Calculated properties

Task: estimate the r²SCAN+rVV10 result for HNMe2 adsorbed on bare Cu(100) (coverage 0.99 per nm², intact).
Answer: minimum N-Cu distance between adsorbate N and surface Cu 2.10 Å and largest C-N bond length change upon adsorption 0.019 Å